First-principles data

r2SCAN ΔSCF on HSE06 geometries run on SiO2 (nitrided) on SiC (4H polytype, (11-20) plane), Si atom (bonded to 4 C at 1.88 to 1.94 Å; 3.4 Å from the defect's centre; 3.7 Å into the 4H-SiC from the interface) at interstitial H (charge +1; 3.3 Å into the 4H-SiC from the interface) in a stack (remark: atoms' shifts narrowly missed their lab check; one small model of the interface; the frozen core made Si's shifts 12% too large in test molecules) finished: ΔEB(Si 2p) relative to the same atom in the defect-free system = 0.51 eV